Computed values

* corundum (Al2O3), Re at the Al position, atoms exchanged with reservoirs of the pure elements: HSE06 (remark: a hybrid suits this metal reservoir poorly; not checked against measurements) defect formation energy at the valence band maximum (q = +3) -0.18 eV
* 3C-SiC (F-43m, cubic), W interstitial, at the chemical-potential limit giving the lowest formation energy, Δμ(W) = -0.15 eV (elemental reference): r²SCAN with HSE06 band edges (remark: a lower state may be missing; the defect may not keep this charge in a larger cell; an unsure finite-size correction; not checked against measurements) defect formation energy at the valence band maximum (q = +5) 7.58 eV
* rutile GeO2, Si at the O position, at the chemical-potential limit giving the lowest formation energy, Δμ(Si) = -3.61 eV, Δμ(O) = -2.73 eV (elemental references): r²SCAN with HSE06 band edges (remark: an unsure finite-size correction; not checked against measurements) defect formation energy at the valence band maximum (q = +6) -5.49 eV, defect formation energy at the valence band maximum (q = +5) -3.91 eV, defect formation energy at the valence band maximum (q = +4) -2.77 eV, formation energy for EF in the middle of the band gap 4.74 eV
* C-type Dy2O3, Ru interstitial, at the chemical-potential limit giving the lowest formation energy, Δμ(Ru) = 0 eV (elemental reference): r²SCAN with HSE06 band edges (remark: a lower state may be missing; an unsure finite-size correction; the guest's 4f shell is frozen; not checked against measurements) defect formation energy at the valence band maximum (q = +5) -4.85 eV, defect formation energy at the valence band maximum (q = +4) -4.62 eV, defect formation energy at the valence band maximum (q = +3) -3.96 eV
* Ga3AlP4 (P-43m), interstitial Co, an ordered alloy, in the growth that favours it most, with chemical potentials relative to the elements of -0.33 eV for Co: r²SCAN with HSE06 band edges (remark: a lower state may be missing; not checked against measurements) defect formation energy at the valence band maximum (q = +2) 1.21 eV, defect formation energy at the valence band maximum (q = +1) 1.09 eV, defect formation energy at the valence band maximum (q = 0) 2.61 eV, defect formation energy at the valence band maximum (q = -1) 4.45 eV, formation energy for EF in the middle of the band gap 2.24 eV
* Si2CN4 (Aea2), interstitial Ti, with the pure elements as reservoirs: HSE06 (remark: a lower state may be missing; a hybrid suits this metal reservoir poorly; not checked against measurements) defect formation energy at the valence band maximum (q = -1) 4.57 eV, defect formation energy at the valence band maximum (q = -2) 8.67 eV, defect formation energy at the valence band maximum (q = -3) 14.37 eV
* ordered In0.75Al0.25As (P-43m, cubic), K at the In position, ordered phase of the alloy, optimal growth conditions for incorporation, chemical potentials of -1.23 eV (K) and -0.61 eV (In) relative to their elemental references: r²SCAN+rVV10 with HSE06 band edges (remark: not converged with the cell's size; not checked against measurements) defect formation energy at the valence band maximum (q = 0) 3.24 eV, defect formation energy at the valence band maximum (q = -2) 4.57 eV
* inverse spinel Zn2SnO4 (P4_122, tetragonal), F interstitial, at the chemical-potential limit giving the lowest formation energy, Δμ(F) = -2.81 eV (elemental reference): r²SCAN with HSE06 band edges (remark: a lower state may be missing; not checked against measurements) defect formation energy at the valence band maximum (q = 0) 3.33 eV, defect formation energy at the valence band maximum (q = -1) 4.73 eV, formation energy for EF in the middle of the band gap 3.10 eV
* α-GeSe (Pnma), Gd on Ge's site, with chemical potentials relative to the elements of 0 eV for Gd and 0 eV for Ge: r²SCAN+rVV10 with HSE06 band edges (remark: not converged with the cell's size; the guest's 4f shell is frozen; not checked against measurements) defect formation energy at the valence band maximum (q = +1) -4.48 eV, formation energy for EF in the middle of the band gap -3.81 eV
* c-BAs, Li at the B position, at the chemical-potential limit giving the lowest formation energy, Δμ(Li) = -1.27 eV, Δμ(B) = -0.24 eV (elemental references): r²SCAN with HSE06 band edges (remark: not checked against measurements) defect formation energy at the valence band maximum (q = 0) 3.44 eV, defect formation energy at the valence band maximum (q = -1) 3.90 eV, defect formation energy at the valence band maximum (q = -2) 4.91 eV, formation energy for EF in the middle of the band gap 2.99 eV
* rocksalt PbS, Sn at the S position, at the chemical-potential limit giving the lowest formation energy, Δμ(Sn) = 0 eV, Δμ(S) = -1.34 eV (elemental references): r²SCAN+rVV10 with HSE06 band edges (remark: a lower state may be missing; not checked against measurements) defect formation energy at the valence band maximum (q = -1) 2.36 eV, defect formation energy at the valence band maximum (q = -2) 2.73 eV, formation energy for EF in the middle of the band gap 1.93 eV
* rhombohedral YOF, Ar interstitial, at the chemical-potential limit giving the lowest formation energy, Δμ(Ar) = 0 eV (elemental reference): r²SCAN with HSE06 band edges (remark: a lower state may be missing; not checked against measurements) defect formation energy at the valence band maximum (q = 0) 4.66 eV, defect formation energy at the valence band maximum (q = -2) 17.46 eV, formation energy for EF in the middle of the band gap 4.66 eV
* ordered Mg0.5Zn0.5Se (P-4m2, tetragonal), Al at the Zn position, ordered phase of the alloy, optimal growth conditions for incorporation, chemical potentials of -0.1 eV (Al) and 0 eV (Zn) relative to their elemental references: r²SCAN+rVV10 with HSE06 band edges + a hydrogenic model with r²SCAN's band mass (remark: not checked against measurements) defect formation energy at the valence band maximum (q = 0) 1.01 eV
* HfSiO4 (I4_1/amd, tetragonal), Ni at the Hf position, at the chemical-potential limit giving the lowest formation energy, Δμ(Ni) = -1.31 eV, Δμ(Hf) = -9.45 eV (elemental references): r²SCAN with HSE06 band edges (remark: an unsure finite-size correction; not checked against measurements) defect formation energy at the valence band maximum (q = -3) 14.36 eV, defect formation energy at the valence band maximum (q = -4) 21.72 eV
* alpha-AlF3 (R-3c, rhombohedral), C at the F position, at the chemical-potential limit giving the lowest formation energy, Δμ(C) = 0 eV, Δμ(F) = -5.04 eV (elemental references): r²SCAN with HSE06 band edges (remark: an unsure finite-size correction; not checked against measurements) defect formation energy at the valence band maximum (q = +5) -10.24 eV
* cubic CeO2, Rh at the Ce position, atoms exchanged with reservoirs of the pure elements: HSE06 (remark: a hybrid suits this metal reservoir poorly; not checked against measurements) defect formation energy at the valence band maximum (q = -1) 13.71 eV, defect formation energy at the valence band maximum (q = -2) 15.98 eV, defect formation energy at the valence band maximum (q = -3) 18.90 eV
* zincblende CdTe, Ar interstitial, at the chemical-potential limit giving the lowest formation energy, Δμ(Ar) = 0 eV (elemental reference): r²SCAN+rVV10 with HSE06 band edges (remark: a lower state may be missing; not checked against measurements) defect formation energy at the valence band maximum (q = 0) 1.66 eV, formation energy for EF in the middle of the band gap 1.66 eV
* ordered Ga0.875Al0.125As (F-43m, cubic), Mn at the Ga position, ordered alloy, substitution at a 4a site surrounded by 4 arsenic atoms on average 2.46 Å away, grown to best favour this substitution, with manganese and gallium chemical potentials of -1.03 and -0.9 eV referenced to the pure elements: r²SCAN with HSE06 band edges (remark: not checked against measurements) defect formation energy at the valence band maximum (q = 0) 1.07 eV, defect formation energy at the valence band maximum (q = -1) 1.36 eV, formation energy for EF in the middle of the band gap 0.62 eV
* 2H-MoSe2 (P63/mmc), interstitial Pt, in the growth that favours it most, with chemical potentials relative to the elements of -0.12 eV for Pt: r²SCAN+rVV10 with HSE06 band edges (remark: a lower state may be missing; the defect may not keep this charge in a larger cell; not checked against measurements) defect formation energy at the valence band maximum (q = +2) 2.47 eV, defect formation energy at the valence band maximum (q = +1) 2.18 eV
* CuAu-ordered Ga0.5Al0.5As, Fe interstitial, ordered alloy, at the chemical-potential limit that minimizes the defect formation energy, μ_Fe = 0 eV referenced to the element: r²SCAN with HSE06 band edges (remark: a lower state may be missing; the defect may not keep this charge in a larger cell; not checked against measurements) defect formation energy at the valence band maximum (q = -1) 4.87 eV
* ordered Mg0.125Zn0.875Se (F-43m, cubic), K interstitial, ordered alloy, at the chemical-potential limit that minimizes the defect formation energy, μ_K = -1.4 eV referenced to the element: r²SCAN with HSE06 band edges (remark: a lower state may be missing; not checked against measurements) defect formation energy at the valence band maximum (q = +1) 1.23 eV, formation energy for EF in the middle of the band gap 2.47 eV
* zincblende ZnSe (F-43m, cubic), Bi at the Se position, at the chemical-potential limit giving the lowest formation energy, Δμ(Bi) = 0 eV, Δμ(Se) = -1.7 eV (elemental references): r²SCAN with HSE06 band edges (remark: not checked against measurements) defect formation energy at the valence band maximum (q = +2) 0.83 eV, defect formation energy at the valence band maximum (q = +1) 0.88 eV, defect formation energy at the valence band maximum (q = 0) 1.62 eV, defect formation energy at the valence band maximum (q = -1) 2.93 eV, formation energy for EF in the middle of the band gap 1.62 eV
* ordered Hf0.5Zr0.5O2 (P-1, triclinic), As at the O position, ordered alloy, Wyckoff 2i, site environment 1 Hf + 2 Zr + 1 O, d_avg = 2.20 Å, optimal growth for incorporation on this site, Δμ(As) = 0 eV and Δμ(O) = -4.18 eV vs. the pure elements: r²SCAN with HSE06 band edges (remark: not checked against measurements) defect formation energy at the valence band maximum (q = +2) -1.38 eV, defect formation energy at the valence band maximum (q = -2) 13.79 eV
* MgZnO2 (Pmc21), Co on Zn's site, an ordered alloy, in the growth that favours it most, with chemical potentials relative to the elements of 0 eV for Co and -0.85 eV for Zn: r²SCAN with HSE06 band edges (remark: the host itself is unstable; the chemical potentials are unsure; not checked against measurements) defect formation energy at the valence band maximum (q = +2) -1.94 eV, defect formation energy at the valence band maximum (q = +1) -1.60 eV, defect formation energy at the valence band maximum (q = 0) 0.26 eV, formation energy for EF in the middle of the band gap 0.26 eV